Task: estimate the r2SCAN on r2SCAN+rVV10 geometries result for an N atom (bonded to N, and to 2 Cu of the surface) of intact adsorbed N2O on bare Cu(100) (coverage 0.99 per nm²) (remark: at best metastable, as a reacted form is lower).
Answer: ground-state partial charge on N from Bader analysis -0.52 e, Bader charge on core-ionised N, counting the hole's positive charge -0.76 e and increase in the adsorbate's Bader electron population with the core hole (an overestimate of the charge transfer) 0.86

Task: estimate the r²SCAN result for an extra N atom in amorphous W64B20N16 (in one cell, at the highest saddle of the easiest endless path, with nearby atoms W 1.98, W 2.00, W 2.12 Å away) (remark: a learned potential made the glass).
Answer: Bader effective charge of N -1.32 e, approximate partial volume of N 7.2 Å^3 and displacement of the most displaced host atom (W) 0.52 Å